[r2SCAN meta-GGA] amorphous InGaZnO4 quenched at 3 K/ps, In atom (neighbours O at 2.10, 2.16, 2.19, 2.25, 2.25 and 2.43 Å; nearest metal In at 3.10 Å; 2.49 Å from the defect) at interstitial H (charge 0; as H on metal; nearest metals Zn at 1.8 Å, Zn at 1.9 Å, In at 2.5 Å, Ga at 2.8 Å and Zn at 3.4 Å) (remark: a learned potential made the glass; the structure isn't a minimum in HSE06; this form is never the stable one in HSE06): s contribution to the local spin moment in the PAW sphere = -0.003 electrons, on-site p spin magnetisation within the PAW radius = -0.004 electrons, l = 2 spin population in the atom's PAW augmentation sphere = 0.000 electrons